Within r2SCAN+rVV10, Al6Cu4ThZn2 (Immm) is found to have a magnetization M of 0.00 μ_B/atom.
Within optB86b-vdW, AsMgTl (P21/m) (no spin) is found to have a mean atomic volume of 25.2 Å3/atom.
In3AlAs4 (P-43m) was studied in HSE06 with spin-orbit coupling, where its Eg,dir − Eg (HSE06+SOC) equals 0.00 eV and its SOC-induced band gap narrowing (HSE06) equals 0.12 eV.
Within the study of a defect in HSE06 (with r2SCAN's lattice and size correction), Sn on Na's site in Na3ErV2O8 (P21/c) (remark: 4f levels left out) is found to have a HSE06 donor charge transition level below the conduction band minimum of 1.72 eV and a min(ET − EV, EC − ET) for the deepest defect level in HSE06 of 2.59 eV.
Within the study of adsorption in HSE06+D4 (starting from r2SCAN's structures), the AuPb(20-21) surface (P63/mmc) is found to have an OH adsorption energy (HSE06+D4) of 0.19 eV, an E_ads(O) from HSE06+D4 of 1.32 eV and a HSE06-D4 adsorption energy of O relative to that of OH of 1.13 eV.
the Ir3Si2(0001) surface (P-3m1) was studied in LDA, where its E_surf equals 2.53 J m⁻².
the Ba2CuS3(011) surface (Pnma) was studied in r2SCAN, where its E_surf equals 0.51 J m⁻².
A neutral V_Se center in K4Se8Sn3 (Ccce) (Se-rich) was studied in r2SCAN, where its ΔEf equals 1.32 eV.
A neutral V_Pt center in BaPt2 (Fd-3m) was studied in r2SCAN, where its net magnetic moment of the vacancy supercell relative to the pristine supercell equals 0.00 μ_B.
Within r2SCAN+rVV10, AsNb9O25 (C2) is found to have a magnetization M of 0.00 μ_B/atom.
Cd6Hg4Se12Sn (P-42m) was studied in the study of doping limits (r2SCAN+rVV10, against HSE06's band edges), where its p-type Fermi level limit above Ev equals 0.55 eV and its n-type dopability limit below the conduction-band minimum (CBM) equals -0.42 eV.
Within r2SCAN+rVV10, with faces that a learned potential relaxed and DFT didn't, Ag8Ga4Sr (I4/mmm) is found to have a nanoparticle formation energy ΔEf at a size of 5 nm, using slab models relaxed only with a machine-learned interatomic potential of 0.014 eV per atom.